## gaseous GeHBr3, name: tribromogermane
binary-encounter-Bethe (BEB) theory on G0W0 levels//ωB97X-D3(BJ) results
remark: not checked against measurements
electron energy at the peak of the ionization cross section: 60 eV

## gaseous In(hfac), name: (hexafluoroacetylacetonato)indium
binary-encounter-Bethe (BEB) theory on Hartree-Fock orbitals with an ωB97M-V threshold results
remark: this method missed its lab check
peak total electron-impact ionization cross section: 18.8 Å²

## thermal ALD cycle Rh(CH₂CHCH₂)(CO)₂ / purge / (CH₃)₃CNH₂ / purge for Rh on Rh(111), doses: 10 Pa for 2 s then 100 Pa for 10 s, with 5 s purges
a mean-field microkinetic model on rev-vdW-DF2 (worse than guessing on published processes) results
remark: this model missed its lab check; the model has no sink for the precursor's carbon, so any that stays limits growth; by-products leave only because the model's crowding weakens their binding; unlimited, CVD-like growth from an endless supply of gas, with solid C favoured
net Rh growth per cycle (300 °C): 11 atoms/nm²

## gas-phase dissociation CoCp(thf)⁻ (in loosely held pieces) → Co(thf)⁻ (as loosely held pieces) + Cp, thf: tetrahydrofuran
ωB97M-V//ωB97X-D3(BJ) results
remark: not checked against measurements; the ion is at best metastable; a dipole-bound anion wouldn't show in this basis
dissociation energy at 0 K: 2.58 eV